| compound | theory | interfacial energy [J/m2] |
|---|---|---|
| ScNi deposited on N-terminated diamond(111) | r2SCAN | 1.21 |
| Pd3P deposited on GaSb(110) | r2SCAN | 0.43 |
| YAg deposited on β-Ga2O3(001) | r2SCAN | -4.73 |
| PdGa5 deposited on c-BN(110) | r2SCAN | 3.36 |
| Y3Au2 deposited on InAlP2(001) | r2SCAN | -1.47 |
| ScRe2 deposited on O-terminated diamond(111) | r2SCAN | -4.05 |
| LaPd5 on ZnO(10-10) | r2SCAN | -0.37 |
| ScPt deposited on GaN(000-1) | r2SCAN | 0.68 |
| LaGe deposited on Cd2SeTe(001) | r2SCAN | -0.94 |
| Y deposited on Si(111) | r2SCAN | -2.07 |
| Rh2Si on AlGaN2(0001) | r2SCAN | 1.79 |
| Pd deposited on 3C-SiC(110) | r2SCAN | 0.00 |